Crystal & Space group & Method & E$_{form}$ [eV per atom] & experiment \\
\hline
B2 TiRh & Pm-3m & PET-MAD-S 1.6 (machine-learned potential) & -0.79 & TiRh (phase not stated): formation enthalpy -143 kJ/mol (calorimetry at 1400 K, high-temperature mixing calorimetry) \\